{"compound": "orthorhombic AgPdSrBa", "space_group": "Amm2, orthorhombic", "system": "+2% biaxial strain parallel to (001)", "method": "LDA", "calculated energy gap [eV]": 0.00}
{"compound": "half-Heusler TiPtGe", "space_group": "F-43m", "method": "QSGW", "calculated min. direct gap [eV]": 2.439}
{"compound": "Sc4As3Te", "space_group": "Cmmm", "method": "PBEsol", "elastic-constant Debye temperature T_D [K]": 388.2}
{"compound": "tetragonal PtBaNa2O4", "space_group": "I-4m2, tetragonal", "method": "AM05", "enthalpy of formation [eV per atom]": -1.49}
{"compound": "triclinic GaPOS3", "space_group": "P1, triclinic", "method": "PBEsol", "lowest zone-centre optic mode frequency (negative when imaginary) [cm⁻¹]": 88.06, "average ε_∞": 4.995, "direction-averaged n(0)": 2.235}
{"compound": "rhombohedral Zn3Mg2S4Te", "space_group": "R3m, rhombohedral", "system": "-0.75% biaxial strain parallel to (0001)", "method": "HSE06", "calculated energy gap [eV]": 1.11}
{"compound": "tetragonal CuAu2Pd5", "space_group": "I4/mmm, tetragonal", "method": "r2SCAN", "phonon-limited in-plane resistivity ρ_ab at 300 K [micro-ohm cm]": 5.248, "phonon resistivity ρ_ph parallel to c at T = 300 K [micro-ohm cm]": 6.491, "λ_ep": 0.182, "conduction-electron mean free path at 300 K [nm]": 19.93}
{"compound": "trigonal potassium indium tungstate (KInW2O8)", "space_group": "P-3m1, trigonal", "method": "PBEsol", "lowest zone-centre optic mode frequency (negative when imaginary) [cm⁻¹]": 42.08, "average ε_∞": 2.962, "direction-averaged n(0)": 1.721, "refractive index difference n_e − n_o": -0.044}
{"compound": "monoclinic Sc4SSe5", "space_group": "C2/m, monoclinic", "method": "r2SCAN+D3(BJ)", "D(E) averaged from about 0.2 eV below to about 0.2 eV above E_F [states/eV per atom]": 0.060}
{"compound": "Mo8FeW", "space_group": "P-1", "method": "rev-vdW-DF2", "remark": "not the ground state", "calculated energy gap [eV]": 0.00}
{"compound": "Ti2VAg", "space_group": "P42/mmc", "method": "r2SCAN+SOC", "enthalpy of formation [eV per atom]": 0.11}
{"compound": "monoclinic GaInMg4Sb2N8", "space_group": "Pm, monoclinic", "method": "MACE-MPA-0 (machine-learned potential)", "enthalpy of formation [eV per atom]": -0.40}
{"compound": "KBrI2", "space_group": "P63/mmc", "method": "r2SCAN", "remark": "doubtful", "directional harmonic mean hole mass ⟨1/m_h*⟩⁻¹ [m₀]": 1.773}
{"compound": "tetragonal Mo2W4NbTa", "space_group": "P-4m2, tetragonal", "method": "r2SCAN+D3(BJ)", "V/N [Å³ per atom]": 16.0}
{"compound": "tetragonal Pt3P2", "space_group": "P-4m2, tetragonal", "method": "HSEsol", "V/N [Å³ per atom]": 15.1}
{"compound": "B2 CuPd", "method": "PET-OMAD-S (machine-learned potential)", "bulk elastic modulus [GPa]": 168}